Simulation summary

mBEEF predicts that a neutral Kr interstitial in RbAu3Si (R3) (35-atom cell, from the pure elements) (remark: doubtful: it includes the strain energy of another functional's geometry) has an energy of formation of 3.3 eV. PBEsol predicts that a neutral copper vacancy (VCu) (next to 5 Cu and 7 Pt) in trigonal CuPt<sub>2</sub> (P3m1) (36-atom simulation cell, Pt-rich chemical potentials) has an energy of formation of 1.0 eV. r²SCAN+SOC gives a neutral iridium vacancy (VIr) in tetragonal Ga<sub>5</sub>IrZr (P4/mmm) (vs. pure elements, 28 atoms/cell) an energy of formation of 2.0 eV. HSE06 predicts that neutral antisite palladium on the bismuth sublattice (PdBi) in tetragonal BiPd<sub>6</sub>Ta (P4/mmm) (vs. pure elements, 32 atoms/cell) (remark: doubtful: it includes the strain energy of another functional's geometry) has an energy of formation of -0.2 eV. SOGGA11 predicts that a neutral molybdenum vacancy (VMo) (6-fold site) in monoclinic NiMo<sub>9</sub>Si<sub>6</sub> (C2) (vs. pure elements, 32 atoms/cell) (remark: doubtful: it includes the strain energy of another functional's geometry) has an energy of formation of -0.3 eV. optB86b-vdW gives a neutral selenium vacancy (VSe) (next to 3 Cd and 1 Mg) in trigonal Cd<sub>4</sub>Mg<sub>2</sub>S<sub>3</sub>Se<sub>3</sub> (P3m1) (vs. pure elements, 48 atoms/cell) (remark: doubtful: it includes the strain energy of another functional's geometry) an energy of formation of 2.6 eV. SevenNet-0 (machine-learned potential) gives a neutral uranium vacancy (VU) in tetragonal UK<sub>2</sub>O<sub>4</sub> (I4/mmm) (vs. pure elements, 35 atoms/cell) an energy of formation of 19.7 eV. rVV10 predicts that a neutral tellurium vacancy (VTe) (site 4 of 5) in rhombohedral InSb<sub>3</sub>SeTe<sub>5</sub> (R3m) (vs. pure elements, 40 atoms/cell) has an energy of formation of 1.4 eV. r²SCAN gives a neutral Ga vacancy (next to 4 As) in In2Ga2As3Sb (Pmm2) (32-atom cell, from the pure elements) (remark: doubtful) an energy of formation of 2.9 eV. LDA predicts that a neutral molybdenum vacancy (VMo) (site 3 of 3) in monoclinic ordered W<sub>0.25</sub>Mo<sub>0.75</sub>S<sub>0.5</sub>Te<sub>1.5</sub> (Cm) (vs. pure elements, 24 atoms/cell) (remark: doubtful: it includes the strain energy of another functional's geometry) has an energy of formation of 3.1 eV. HSE06+D3(BJ) gives a neutral molybdenum vacancy (VMo) (site 1 of 4) in rhombohedral ordered MoS<sub>1.5</sub>Se<sub>0.5</sub> (R3m) (vs. pure elements, 36 atoms/cell) (remark: doubtful: it includes the strain energy of another functional's geometry) an energy of formation of 7.2 eV. HSE06 predicts that neutral antisite tin on the gallium sublattice (SnGa) (4-fold site) in tetragonal SnGa<sub>3</sub>Cu<sub>4</sub>La<sub>2</sub> (P-4m2) (vs. pure elements, 30 atoms/cell) (remark: doubtful: it includes the strain energy of another functional's geometry) has an energy of formation of 0.1 eV.